formula & symmetry & system & functional & remark & magnetic moment [μB/atom] \\
\hline
FePd4Ni4 & No. 139 & +3% biaxial strain parallel to (110) & WC & - & 0.8 \\
VFePd4 & No. 65 & - & LDA & doubtful & 0.0 \\
NpBi2 & Cmce & - & PBEsol & - & 1.3 \\
Ti3Sn & No. 221 & constrained to the Sc3Sn lattice & TM & - & 0.4 \\
CoRuNi16 & No. 12 & - & HSE06 & doubtful: the run may have ended in a false, metastable or unconverged electronic or spin state & 1.0 \\
CrFe2Ni5 & No. 139 & -3% biaxial strain parallel to (001) & LDA & doubtful & 0.6 \\
CoFe2Se4 & No. 12 & - & HSE06 & - & 1.0 \\
HfFe4Al8 & I4/mmm & at 5 GPa & r2SCAN & - & 0.4 \\
MnFeCo3Ni3 & Cccm & +2% biaxial strain in the (001) plane & r2SCAN & - & 1.7 \\
RuFe2AlC & No. 123 & up-up-down spin configuration & LDA & - & 0.1 \\
L12 PuAl3 & - & +4.5% biaxial strain parallel to (001) & LDA & - & 0.0 \\
FeSnPb & No. 46 & - & v2-sregTM & - & 0.7 \\